First-principles data

LDA on r²SCAN+rVV10 geometries run on shorted MIM capacitor with a monoclinic (P21/c) HfO2(001) dielectric and Pt(110) electrodes, 8-cation-layer film on the polar-phase lattice, 2-fold axis a parallel to the polar phase's long axis, fcc Pt coherently strained to the film, sharp interfaces, monodomain (remark: not checked against measurements; the electrode is strained by up to 6.2%; an electrode reconstructed) finished: out-of-plane electric field in the film (magnitude) = 0.0 MV/cm
TASK on r²SCAN+rVV10 geometries run on short-circuited capacitor of wurtzite Al0.67Sc0.33N (0001) between a Pt(111) bottom electrode and a W(110) top electrode, 8 cation planes thick, ordered alloy with zigzag chains of the rarer cation, fcc Pt and bcc W strained to fit the film, abrupt single-domain model, polarized toward the top interface (remark: not checked against measurements; an electrode reconstructed) finished: out-of-plane electric field in the film (negative if it opposes the polarization) = -2.6 MV/cm
TASK on r²SCAN+rVV10 geometries run on MFM capacitor at V = 0 (film: Pca21 Hf0.5Zr0.5O2 (001), both electrodes: TiN (111) with Ti termination), thickness 8 cation planes, ordered alloy, rock-salt TiN strained to the film's in-plane lattice, abrupt single-domain, P relative to the cubic fluorite reference, W in place of the metal of the top interface's first electrode plane, P oriented away from the top interface (remark: not checked against measurements; the film became distorted at an interface) finished: out-of-plane electric field in the film (negative if it opposes the polarization) = -6.3 MV/cm
RPBE on r²SCAN+rVV10 geometries run on short-circuited W(110)/Hf0.5Zr0.5O2(001)/W(110) capacitor with a polar Pca2_1 film, 8 cation planes thick, ordered alloy, bcc W strained to fit the film, abrupt single-domain model, polarization counted from cubic fluorite, with 1 O removed for each outermost cation at its top interface, polarized away from the top interface (remark: not checked against measurements) finished: out-of-plane electric field in the film (negative if it opposes the polarization) = 3.3 MV/cm
TASK on r²SCAN+rVV10 geometries run on shorted metal/ferroelectric/metal capacitor with a tetragonal PbTiO3 (001) film (space group P4mm) between a SrO-ended SrRuO3(001) bottom contact and a Pd(001) top contact, 17-cation-plane film with TiO2 terminations, cubic-perovskite SrRuO3 and fcc Pd matched to the film in-plane lattice, sharp interfaces, single domain, P pointing toward the bottom interface (remark: not checked against measurements; carriers spilled into the film in r2SCAN+rVV10, so barriers and fields reflect a pinned band edge, not the interface) finished: out-of-plane electric field in the film (negative if it opposes the polarization) = -4.8 MV/cm
TASK on r²SCAN+rVV10 geometries run on shorted MIM capacitor with a monoclinic (P21/c) Hf0.5Zr0.5O2(001) dielectric and Pt(110) electrodes, 8 cation planes thick, ordered alloy, clamped to the polar phase's lattice, twofold axis a along the polar phase's long axis, fcc Pt strained to fit the film, abrupt single-domain model (remark: not checked against measurements; the electrode is strained by up to 5.7%; an electrode reconstructed) finished: out-of-plane electric field in the film (magnitude) = 0.0 MV/cm
RPBE on r²SCAN+rVV10 geometries run on short-circuited Al(001)/BaTiO3(001)/Al(001) capacitor with a tetragonal P4mm film, 17 cation planes thick, ending in BaO, fcc Al strained to fit the film, started as one domain, polarity named as it started (remark: not checked against measurements; the film split into two opposed domains, so its polarization and field are only means; an electrode reconstructed; sensitive to spin; carriers spilled into the film in r2SCAN+rVV10, so barriers and fields reflect a pinned band edge, not the interface; rough, as the potential in the film isn't linear) finished: out-of-plane electric field in the film (negative if it opposes the polarization) = -0.1 MV/cm
r²SCAN+rVV10 run on short-circuited TiN(111)/wz-ZnO(0001)/TiN(111) heterostructure with each electrode terminated by its Ti plane, t = 8 cation layers, B1 TiN strain-matched to the film, single-domain state (remark: not checked against measurements; an interface reacted; sensitive to the k-mesh; carriers spilled into the film in r2SCAN+rVV10, so barriers and fields reflect a pinned band edge, not the interface) finished: out-of-plane electric field in the film (negative if it opposes the polarization) = 2.8 MV/cm
TASK on r²SCAN+rVV10 geometries run on shorted Hf0.5Zr0.5O2-based FeCAP (Pca21 phase, (001) orientation) with CoSi2(001) electrodes terminated by silicon, 12 cation layers thick, ordered alloy, fluorite-type CoSi2 strained to match the film, abrupt interfaces, single domain, polarization referenced to cubic fluorite (remark: not checked against measurements; the electrode is strained by up to 5.1%) finished: out-of-plane electric field in the film (negative if it opposes the polarization) = 0.2 MV/cm
LDA on r²SCAN+rVV10 geometries run on (0001)-oriented wurtzite Al0.67Sc0.33N between shorted (110)-oriented molybdenum electrodes, 8 cation planes thick, ordered alloy with zigzag chains of the rarer cation, bcc Mo strained to fit the film, abrupt single-domain model, with 1 N removed and 1 O added for each outermost cation at its top interface, polarized away from the top interface (remark: not checked against measurements) finished: out-of-plane electric field in the film (negative if it opposes the polarization) = 2.4 MV/cm
r²SCAN+rVV10 run on ferroelectric orthorhombic (Pca2_1) Hf0.5Zr0.5O2(001) sandwiched between RuAl(110) electrodes under short-circuit conditions, 10-cation-plane slab with ordered cations, RuAl in the CsCl structure epitaxially strained to the slab, atomically abrupt contacts, no domain walls, zero of polarization at cubic fluorite (remark: not checked against measurements) finished: out-of-plane electric field in the film (negative if it opposes the polarization) = 0.2 MV/cm
RPBE on r²SCAN+rVV10 geometries run on shorted metal/Al0.67Sc0.33N/metal structure ((0001)-oriented wurtzite film, Ru(0001) electrodes), 8 cation planes thick, ordered alloy with zigzag chains of the rarer cation, hcp Ru strained to fit the film, abrupt single-domain model, with 1/3 N removed for each outermost cation at its top interface, polarized toward the top interface (remark: not checked against measurements) finished: out-of-plane electric field in the film (negative if it opposes the polarization) = -2.7 MV/cm
RPBE on r²SCAN+rVV10 geometries run on Pca21 Hf0.5Zr0.5O2(001) capacitor with NiO2-terminated LaNiO3(001) electrodes under short-circuit boundary conditions, 8 cation planes thick, ordered alloy, cubic perovskite LaNiO3 strained to fit the film, abrupt single-domain model, polarization counted from cubic fluorite (remark: not checked against measurements; the electrode is strained by up to 6.2%; an electrode reconstructed; a band edge is near the Fermi level in r2SCAN+rVV10, so carriers may spill into the film) finished: out-of-plane electric field in the film (negative if it opposes the polarization) = -0.3 MV/cm
PBEsol on r²SCAN+rVV10 geometries run on (0001)-oriented wurtzite Al0.67Sc0.33N between shorted (111)-oriented platinum electrodes, film 8 cation layers thick, zigzag-chain ordering of the rarer cation, fcc Pt coherently strained to the film, abrupt monodomain model, top electrode's interface-facing metal layer fully substituted by W, P pointing toward the bottom interface (remark: not checked against measurements) finished: out-of-plane electric field in the film (negative if it opposes the polarization) = 8.3 MV/cm
LDA on r²SCAN+rVV10 geometries run on (0001)-oriented wurtzite Al0.67Sc0.33N between shorted (110)-oriented tungsten electrodes, 8 cation planes thick, ordered alloy with zigzag chains of the rarer cation, bcc W strained to fit the film, abrupt single-domain model, with 2/3 N added for each outermost cation at its top interface, polarized away from the top interface (remark: not checked against measurements; an electrode reconstructed) finished: out-of-plane electric field in the film (negative if it opposes the polarization) = -2.6 MV/cm
PBEsol on r²SCAN+rVV10 geometries run on short-circuited Cr(001)/PbTiO3(001)/Cr(001) capacitor with a tetragonal P4mm film, 16 cation planes thick, ending in TiO2 below and PbO above, bcc Cr strained to fit the film, abrupt single-domain model, polarized toward the top interface (remark: not checked against measurements; carriers spilled into the film in r2SCAN+rVV10, so barriers and fields reflect a pinned band edge, not the interface) finished: out-of-plane electric field in the film (negative if it opposes the polarization) = -1.2 MV/cm
LDA on r²SCAN+rVV10 geometries run on polar o-phase (Pca21) Hf0.5Zr0.5O2 (111) layer between two grounded Rh (111) contacts, 6 cation planes thick, ordered alloy, fcc Rh strained to fit the film, abrupt single-domain model, polarization counted from cubic fluorite, with 1/2 O removed for each outermost cation at its top interface, polarized away from the top interface (remark: not checked against measurements) finished: out-of-plane electric field in the film (negative if it opposes the polarization) = 2.2 MV/cm
r²SCAN+rVV10 run on short-circuited Mo(110)/HfO2(001)/Mo(110) capacitor with a polar Pca2_1 film, 8 cation planes thick, bcc Mo strained to fit the film, abrupt single-domain model, polarization counted from cubic fluorite, with 1/2 O removed for each outermost cation at its top interface, polarized away from the top interface (remark: not checked against measurements) finished: out-of-plane electric field in the film (negative if it opposes the polarization) = 4.5 MV/cm
TASK on r²SCAN+rVV10 geometries run on short-circuited Mo(110)/Hf0.5Zr0.5O2(001)/Mo(110) capacitor with a polar Pca2_1 film, 8 cation planes thick, ordered alloy, bcc Mo strained to fit the film, abrupt single-domain model, polarization counted from cubic fluorite, with 1/2 O removed and 1/2 N added for each outermost cation at its top interface, polarized away from the top interface (remark: not checked against measurements) finished: out-of-plane electric field in the film (negative if it opposes the polarization) = 0.5 MV/cm
RPBE on r²SCAN+rVV10 geometries run on shorted HfO2-based FeCAP (Pca21 phase, (001) orientation) with WSi2(001) electrodes terminated by silicon, 8 cation planes thick, tetragonal WSi2 strained to fit the film, abrupt single-domain model, polarization counted from cubic fluorite (remark: not checked against measurements) finished: out-of-plane electric field in the film (negative if it opposes the polarization) = 5.4 MV/cm
TASK on r²SCAN+rVV10 geometries run on MFM capacitor at V = 0 (film: Pca21 HfO2 (001), both electrodes: TiN (111) with Ti termination), 8 cation planes thick, rock-salt TiN strained to fit the film, abrupt single-domain model, polarization counted from cubic fluorite, with 1/2 O added for each outermost cation at its top interface, polarized away from the top interface (remark: not checked against measurements) finished: out-of-plane electric field in the film (negative if it opposes the polarization) = 2.0 MV/cm
r²SCAN+rVV10 run on polar o-phase (Pca21) Hf0.5Zr0.5O2 (111) layer between two grounded Ir (111) contacts, 6 cation planes thick, ordered alloy, fcc Ir strained to fit the film, abrupt single-domain model, polarization counted from cubic fluorite, with 1/2 O added and 1/2 H added for each outermost cation at its top interface, polarized away from the top interface (remark: not checked against measurements) finished: out-of-plane electric field in the film (negative if it opposes the polarization) = -1.7 MV/cm
r²SCAN+rVV10 run on short-circuited capacitor of wurtzite Al0.67Sc0.33N (0001) between a Mo(110) bottom electrode and an Al(111) top electrode, 8 cation planes thick, ordered alloy with zigzag chains of the rarer cation, bcc Mo and fcc Al strained to fit the film, abrupt single-domain model, polarized toward the top interface (remark: not checked against measurements) finished: out-of-plane electric field in the film (negative if it opposes the polarization) = 0.5 MV/cm
PBEsol on r²SCAN+rVV10 geometries run on a shorted capacitor of polar (Pca21) ZrO2 (001) between Mo(110) electrodes, 8 cation planes thick, bcc Mo strained to fit the film, abrupt single-domain model, polarization counted from cubic fluorite, with 1/2 O removed and 1/2 F added for each outermost cation at its top interface, polarized toward the top interface (remark: not checked against measurements) finished: out-of-plane electric field in the film (negative if it opposes the polarization) = 0.8 MV/cm
self-consistent HSE06 on r²SCAN+rVV10 geometries run on short-circuited Pd(001)/BaTiO3(001)/Pd(001) capacitor with a tetragonal P4mm film, 17 cation planes thick, BaO-terminated, fcc Pd electrodes strained to the film, abrupt single-domain model (remark: not checked against measurements; a hybrid is unreliable in the metal) finished: out-of-plane electric field in the film (negative if it opposes the polarization) = -0.9 MV/cm
r²SCAN+rVV10 run on short-circuited TiN(111)/wz-Al0.67Sc0.33N(0001)/TiN(111) heterostructure with each electrode terminated by its Ti plane, 8 cation planes thick, ordered alloy with zigzag chains of the rarer cation, rock-salt TiN strained to fit the film, abrupt single-domain model, with Al in place of all the outermost cations at its top interface, polarized toward the top interface (remark: not checked against measurements; the electrode is strained by up to 5.6%) finished: out-of-plane electric field in the film (negative if it opposes the polarization) = 6.4 MV/cm
PBEsol on r²SCAN+rVV10 geometries run on polar o-phase (Pca21) HfO2 (111) layer between two grounded Cr (111) contacts, 6 cation layers thick, bcc Cr strained to match the film, single domain with abrupt interfaces, polarization relative to cubic fluorite (remark: not checked against measurements; the electrode is strained by up to 5.6%; sensitive to spin) finished: out-of-plane electric field in the film (negative if it opposes the polarization) = 2.8 MV/cm
TASK on r²SCAN+rVV10 geometries run on MFM capacitor at V = 0 (film: Pca21 Hf0.5Zr0.5O2 (001), both electrodes: HfN (111) with N termination), film thickness 8 cation planes, ordered cation arrangement, misfit strain taken up by rock-salt HfN, sharp interfaces, no domain walls, P measured from cubic fluorite (remark: not checked against measurements; the electrode is strained by up to 5.3%; an electrode reconstructed; sensitive to spin) finished: out-of-plane electric field in the film (negative if it opposes the polarization) = -5.2 MV/cm
r²SCAN+rVV10 run on a shorted capacitor of tetragonal (P4mm) PbTiO3 (001) between NbO2-ended SrNbO3(001) electrodes, 17 cation planes thick, ending in PbO, cubic perovskite SrNbO3 strained to fit the film, started as one domain, polarity named as it started (remark: not checked against measurements; the film split into two opposed domains, so its polarization and field are only means; the relaxation didn't fully converge; sensitive to the k-mesh; sensitive to spin; carriers spilled into the film in r2SCAN+rVV10, so barriers and fields reflect a pinned band edge, not the interface; rough, as the potential in the film isn't linear) finished: out-of-plane electric field in the film (negative if it opposes the polarization) = -0.6 MV/cm
self-consistent HSE06 on r²SCAN+rVV10 geometries run on shorted ZrO2-based FeCAP (Pca21 phase, (001) orientation) with CoSi2(001) electrodes terminated by silicon, idealized single-domain stack with sharp interfaces, film of 8 cation planes, its in-plane lattice imposed on CoSi2 (CaF2 prototype), polarization taken as the change from cubic fluorite (remark: not checked against measurements; a hybrid is unreliable in the metal) finished: out-of-plane electric field in the film (negative if it opposes the polarization) = 0.5 MV/cm
TASK on r²SCAN+rVV10 geometries run on a shorted capacitor of wurtzite AlN (0001) between Ru(0001) electrodes, 8 cation planes thick, hcp Ru strained to fit the film, abrupt single-domain model, with 1 N added for each outermost cation at its top interface, polarized toward the top interface (remark: not checked against measurements) finished: out-of-plane electric field in the film (negative if it opposes the polarization) = 0.8 MV/cm
PBEsol on r²SCAN+rVV10 geometries run on P4mm KNbO3(001) ferroelectric capacitor with SrO-terminated SrMoO3(001) top and bottom electrodes in short circuit, 17 cation planes thick, ending in NbO2, cubic perovskite SrMoO3 strained to fit the film, started as one domain, polarity named as it started (remark: not checked against measurements; the film split into two opposed domains, so its polarization and field are only means; sensitive to the k-mesh; carriers spilled into the film in r2SCAN+rVV10, so barriers and fields reflect a pinned band edge, not the interface; rough, as the potential in the film isn't linear) finished: out-of-plane electric field in the film (negative if it opposes the polarization) = 0.0 MV/cm